Calculated properties

formula	symmetry	method	result
PaFe4P12	Im-3	r2SCAN	average volume per atom 13.7 Å3/atom
La2ThSnTe3	Cc	r2SCAN+rVV10	magnetic moment per atom 0.00 Bohr magnetons per atom
Y2Pt3Si	P-1	r2SCAN	magnetic moment per atom 0.00 Bohr magnetons per atom
Ba2CuO2Cl	R3m	an optimally tuned hybrid (PBE-based)	tuned short-range Hartree–Fock exchange fraction 28.8 %; spread of the Wannier function used for tuning 1.33 Å²
trigonal cesium nonachlorodibismuthate	-	r2SCAN	formation energy -1.73 eV atom⁻¹
RbCuO	I4_1/amd	r2SCAN	density 3.83 g/cc; cohesive energy of the solid 3.47 eV atom⁻¹
CuZn2InS4	Pmn2_1	HSE06	magnetic moment per atom 0.00 Bohr magnetons per atom
Na9Fe3S8	Cm	r2SCAN	formation energy -1.07 eV atom⁻¹
Lu3CdN	Pm-3m	r2SCAN	average volume per atom 20.4 Å3/atom
Y3Pd2	C2/m	r2SCAN	max. atomic moment 0.12 Bohr magnetons; spontaneous magnetization 0.05 T; spin polarization ratio at the Fermi energy (absolute value) 8 %; FM stabilisation energy against the most favourable competing order 45 meV per magnetic atom
TlScAlF7	P21	r2SCAN+rVV10	formation energy -3.69 eV atom⁻¹
Ru3Rh4B3	P6_3mc	r2SCAN	magnetic moment per atom 0.00 Bohr magnetons per atom